Task: estimate the HSE06 result for C on N's site in h-BN (space group P63/mmc) (net spin 1 μB at charge 0 and 0 μB at charge -1).
Answer: ΔQ in the one-dimensional configuration coordinate diagram (0/-1) 0.46 amu^½ Å and largest single-atom relaxation between charge states 0 and -1 0.06 Å

Q: What does binary-encounter-Bethe (BEB) theory on Hartree-Fock orbitals with an ωB97M-V threshold give for gaseous V(NCO)4 (name: tetrakis(isocyanato)vanadium) (remark: not checked against measurements; its ionization threshold is unsure)?
A: The total electron-impact ionization cross section at 70 eV is 17.1 Å², the total electron-impact ionization cross section at 100 eV is 17.8 Å², the total electron-impact ionization cross section at 200 eV is 15.5 Å², the total electron-impact ionization cross section at 500 eV is 9.83 Å² and the total electron-impact ionization cross section at 1000 eV is 6.15 Å².

Q: What does r²SCAN molecular dynamics give for the recoil ejection of Hf from the surface of m-HfO<sub>2</sub>(-111) bearing 2.3 nm⁻² terminal and 2.3 nm⁻² bridging OH, then with F substituted for OH at 4.6 nm⁻² (kick along the outward normal to the Hf atom, which has 5 Hf-O and 2 Hf-F bonds to the surface and lies 1.19 Å below the highest atom, 1.31 nm² cell at 0 K, one trajectory after a recoil of 22.85 eV, the departing fragment being the kicked atoms with any ligands that hung on them, less any that have broken away)?
A: The normal kinetic energy of the departing fragment at 10.35 fs is 20.99 eV, the normal kinetic energy of the departing fragment at 22.14 fs is 17.07 eV, the normal kinetic energy of the departing fragment at 35.44 fs is 12.75 eV, the normal kinetic energy of the departing fragment at 48.32 fs is 9.04 eV, the normal kinetic energy of the departing fragment at 67.9 fs is 4.68 eV and the normal kinetic energy of the departing fragment at 95.57 fs is 1.51 eV.

Q: What does r²SCAN+rVV10 give for a single Xe atom on suspended graphene containing a hexavacancy (one C6 ring removed) (at the TS for diffusion through the layer) (remark: within the noise)?
A: The highest harmonic wavenumber of the guest with the sheet frozen is 82 cm-1, the 2nd highest harmonic vibrational frequency of the guest (sheet fixed) is 81 cm-1 and the imaginary frequency along the path in the rigid-sheet approximation is 33 cm-1.

Task: estimate the r²SCAN on HSE06 geometries result for a pair made of interstitial hydrogen and a silicon substitutional on zirconium (H<sub>i</sub>–Si<sub>Zr</sub>) in monoclinic zirconium oxide (space group P2<sub>1</sub>/c) (charge 0, spin 1/2, about C1 symmetry, nucleus: Si with 3 O at 1.63 to 1.66 Å and 1 Zr at 2.87 Å, part of the defect and with the most spin) (remark: this charge is never the stable one).
Answer: atomic spin population (Voronoi partitioning) 0.387 electrons

Task: estimate the RPBE on rescaled r²SCAN geometries result for He at a vacancy trap on the N sublattice of zirconium mononitride (space group Fm-3m) (remark: not checked against measurements).
Answer: log₁₀(N<sub>vac</sub>/N<sub>host</sub>) for a trapped He fraction of 0.5 at T = 100 °C -12.3, log₁₀(N<sub>vac</sub>/N<sub>host</sub>) for a trapped He fraction of 0.5 at T = 400 °C -7.4 and log₁₀(N<sub>vac</sub>/N<sub>host</sub>) for a trapped He fraction of 0.5 at T = 800 °C -5.1

Task: estimate the RPBE at r²SCAN's lattice result for a pair made of a silicon substitutional on aluminum and a carbon substitutional on oxygen (Si<sub>Al</sub>–C<sub>O</sub>) in α-aluminium oxide (space group R-3c) (C1 geometry, q = +1).
Answer: ⟨d(Si–O)⟩ over 3 O neighbors of the defect Si 1.794 Å and d(C–Si) at the defect 1.823 Å

Q: What does LAK on r²SCAN geometries give for an O atom (bonded to 3 In and 1 Zn; 2.83 Å from the defect) at an O vacancy holding one H (charge +1; as H on metal; the missing O was bonded to 3 In; nearest metals In at 2.0 Å, In at 2.3 Å, In at 3.4 Å, In at 3.6 Å and In at 3.8 Å) in amorphous ternary oxide containing indium and zinc in a mole ratio of 2 to 1 (remark: such values missed their lab check; a learned potential made the glass; the sign means little, as η is near 1)?
A: The NQCC C_Q for ¹⁷O is 2.12 MHz.

Task: estimate the optB88-vdW//rev-vdW-DF2 result for the elementary step SiH<sub>2</sub>F* → SiHF* + H* on the Si-terminated ZrSi<sub>2</sub>(021) surface, axes c < a < b (remark: not checked against measurements).
Answer: reaction energy at infinite separation of the adsorbed species -0.20 eV

Q: What does r2SCAN give for self-trapped holes (a peroxide at charge +2) in amorphous InGaZnO4 (cooled at 3 K/ps) (on atoms within a few Å of an O site at the top of the valence band, originally bonded to Ga at 1.86 Å, Zn at 2.01 Å, Ga at 2.08 Å, Zn at 2.16 Å) (remark: a learned potential made the glass; not checked against measurements, and a related check on crystals missed; a single hole may be bound too weakly; one site in one model; includes a lasting rearrangement of the glass)?
A: The (2+/+) double donor level below the conduction band is 1.24 eV and the (2+/+) double donor level above the valence band is 0.21 eV.

Task: estimate the r²SCAN+rVV10 result for the reaction O-WCl4* + BEt3 → O-WEtCl3* + BEt2Cl (ligand swap with a co-reactant; following O-H* + WCl5 → O-WCl4* + HCl; the grafted W is bonded to one O and one OH of the surface) on α-cristobalite SiO<sub>2</sub>(101) terminated by 4.9 non-geminal single silanol groups per nm² (1.63 nm² surface cell) (remark: the reference surface relaxed to a lower form).
Answer: transition-state Bader charge of the reacting W atom 2.37 e, transition-state Bader charge of the reacting Cl atom -0.64 e, transition-state Bader charge of the reacting B atom 1.91 e and transition-state Bader charge of the reacting C atom -0.40 e

Q: What does rev-vdW-DF2 give for an adsorbed S monomer on clean W<sub>2</sub>N(001) in the tetragonal β-Mo<sub>2</sub>N-type phase (remark: not checked against measurements; the surface is metastable, as it has a lower form)?
A: The adsorption energy relative to the free atom (negative = bound) is -6.054 eV.